According to PBEsol, ordered AlAs0.5Sb0.5 (Pmn2_1) (under uniaxial strain of -3% in the [010] direction) has a hole mass (harmonic mean over directions) of 0.309 m_e, an energy relative to the unstrained cell of 7.011 meV/atom and a uniaxial stress, positive in tension of -2.897 GPa. At the PBEsol level, YAlN2 (yttrium aluminum nitride) (P3m1) (at the lattice parameters of YScN2) shows a hole mass (harmonic mean over directions) of 0.385 m_e. According to PBE+D3(BJ), LiAgF2 (R-3m) (-3% uniaxial strain along [1-100]) has a hole mass (harmonic mean over directions) of 1.138 m_e. According to PBE+D3, ordered AlAs0.75Sb0.25 (Amm2) has a hole mass (harmonic mean over directions) of 0.220 m_e, a shear modulus (Hill average) of 37.81 GPa, a Young's modulus (Hill average) of 94.73 GPa, a Poisson's ratio (Hill average) of 0.253 and a Vickers hardness (empirical estimate) of 5.709 GPa. At the PBEsol level, ordered In1.5Ga0.5O3 (R3) ((0001)-plane biaxial strain: +1.5%, cell clamped out of plane) (remark: doubtful) shows a hole mass (harmonic mean over directions) of 3.050 m_e. According to PBE, a sheet of GeSe (+6% biaxial strain in its plane) (remark: doubtful) has a hole mass (harmonic mean over directions) of 0.414 m_e. At the PBE level, Ag3Bi2ScSe6 (silver bismuth scandium selenide) (P-3m1) (remark: doubtful) shows a hole mass (harmonic mean over directions) of 0.317 m_e. At the rev-vdW-DF2 level, AlBN2 (Amm2) (external pressure of 1 GPa) shows a hole mass (harmonic mean over directions) of 1.171 m_e. At the PBEsol level, Pb2AlTaO6 (lead aluminum tantalum oxide) (P4/mmm) ([001], [110] shear strain component = +3%) (remark: doubtful: the differences between the cells may be largely numerical noise or rounding) shows a hole mass (harmonic mean over directions) of 0.454 m_e. According to r2SCAN, CsFeS2 (cesium iron sulfide) (Immm) (under uniaxial strain of +1.5% in the [010] direction) (remark: doubtful) has a hole mass (harmonic mean over directions) of 1.457 m_e. According to PBEsol, GeSi2O6 (C222) ((100)-plane biaxial strain: +3.6%) (remark: doubtful) has a hole mass (harmonic mean over directions) of 2.617 m_e. According to PBEsol, GaVO4 (Cmmm) has a hole mass (harmonic mean over directions) of 1.868 m_e.